Calculated properties

When a MnP-type NiSi(100) slab (Pnma) (10.4 Å film) is calculated with PBE, the mean nearest-neighbour distance is 2.283 Å, the slab thickness d between the centres of the outermost atoms is 9.421 Å and the minimum interatomic distance is 2.244 Å. We ran PBEsol on a zinc blende CdS(110) slab (F-43m) (8.3 Å film) and found that its mean nearest-neighbour distance is 2.471 Å, its slab thickness d between the centres of the outermost atoms is 6.543 Å and its minimum interatomic distance is 2.456 Å. We ran PBEsol on a Ta4V(010) slab (Fmmm) (9.2 Å film) and found that its mean nearest-neighbour distance is 2.688 Å, its slab thickness d between the centres of the outermost atoms is 6.792 Å and its minimum interatomic distance is 2.555 Å. When a ZrSiC2(11-20) slab (P3m1) (8.2 Å film) is calculated with PBEsol (remark: doubtful: the cells may differ in a second way, such as a distortion that only some of them made, so their differences needn't come from the stated change), the mean nearest-neighbour distance is 1.956 Å, the slab thickness d between the centres of the outermost atoms is 6.716 Å and the minimum interatomic distance is 1.768 Å. When an isolated sheet of rhombohedral BN (4 layers) is calculated with rev-vdW-DF2, the mean nearest-neighbour distance is 1.449 Å, the thickness excluding van der Waals radii is 9.815 Å and the average interlayer spacing is 3.271 Å. When an AuGa(010) slab (Pnma) (7.5 Å film) is calculated with PBE, the mean nearest-neighbour distance is 2.614 Å, the slab thickness d between the centres of the outermost atoms is 5.794 Å and the minimum interatomic distance is 2.610 Å. When an ordered Hf0.75Ti0.25C(110) slab (P4/mmm) (9.1 Å film) is calculated with PBEsol, the mean nearest-neighbour distance is 2.200 Å, the slab thickness d between the centres of the outermost atoms is 6.912 Å and the minimum interatomic distance is 2.076 Å. We ran PBE on an α-cristobalite-like CO2(001) slab (4.2 Å film) and found that its mean nearest-neighbour distance is 1.297 Å, its slab thickness d between the centres of the outermost atoms is 4.487 Å and its minimum interatomic distance is 1.185 Å.